Calculated properties

According to PBE, a neutral missing As atom (site 7 of 7) in In$_2$Ga$_5$As$_7$ [P1, #1] (28-atom cell) (remark: doubtful: the moment doesn't fit the electron count, so bands are partly filled on this k-mesh) has a net spin magnetization integrated over the cell of 0.502 Bohr magnetons and a largest on-site spin moment of 0.040 Bohr magnetons.
At the PBE level, a neutral Si vacancy in SiC [R3m] (under -1% of biaxial strain in the (111) plane, 54-atom cell) (remark: doubtful) shows a net spin magnetization integrated over the cell of 0.222 Bohr magnetons and a largest on-site spin moment of 0.187 Bohr magnetons.
At the PBEsol level, a neutral N interstitial in β-Si3N4 [P63/m] (28-atom cell) shows a net spin magnetization integrated over the cell of 1 Bohr magnetons and a largest on-site spin moment of 0.198 Bohr magnetons.
At the PBEsol level, neutral antisite S on the Ag sublattice in AgCuS [Cmcm, #63] (24-atom cell) (remark: doubtful) shows a net spin magnetization integrated over the cell of 0.014 Bohr magnetons and a largest on-site spin moment of 0.002 Bohr magnetons.
At the PBEsol level, a neutral Si vacancy (site 9 of 13) in GeSi13 [R3m] (42-atom cell) shows a net spin magnetization integrated over the cell of 0.100 Bohr magnetons and a largest on-site spin moment of 0.010 Bohr magnetons.
According to PBE, a Ni-on-Co substitution in spherocobaltite (CoCO$_3$) (1 in 8) has a net spin magnetization integrated over the cell of 1 Bohr magnetons and a largest on-site spin moment of 2.580 Bohr magnetons.
At the r2SCAN level, neutral F at an interstitial site in NaLi$_3$S$_2$ [Fd$\bar{3}$m, #227] (24-atom cell) shows a net spin magnetization integrated over the cell of 1 Bohr magnetons and a largest on-site spin moment of 0.118 Bohr magnetons.
According to LDA, a Ga-on-Ge substitution in Ge$_2$SiN$_4$ [I$\bar{4}$2d, #122] (1 in 8) has a net spin magnetization integrated over the cell of 1 Bohr magnetons and a largest on-site spin moment of 0.047 Bohr magnetons.
According to r2SCAN, a neutral missing Co atom in spinel MgCo$_2$O$_4$ (28-atom cell) (remark: doubtful) has a net spin magnetization integrated over the cell of 3 Bohr magnetons and a largest on-site spin moment of 0.369 Bohr magnetons.
At the PBE level, a Br-on-S substitution (site 2 of 2) in alpha-NaS [P$\bar{6}$2m, #189] (16.7% Br) (remark: doubtful) shows a net spin magnetization integrated over the cell of 0.200 Bohr magnetons and a largest on-site spin moment of 0.080 Bohr magnetons.
According to PBEsol, a neutral missing Si atom (site 6 of 7) in GeSi$_{11}$ [Pmm2, #25] (24-atom cell) (remark: doubtful) has a net spin magnetization integrated over the cell of 0.173 Bohr magnetons and a largest on-site spin moment of 0.017 Bohr magnetons.
According to LDA, Sc substituting for Sn in SnSi3C4 [P3m1] (under +1.5% of biaxial strain in the (0001) plane (on the ordered crystal's own axes), 1 in 4) (remark: doubtful: the moment doesn't fit the electron count, so bands are partly filled on this k-mesh) has a net spin magnetization integrated over the cell of 0.582 Bohr magnetons and a largest on-site spin moment of 0.068 Bohr magnetons.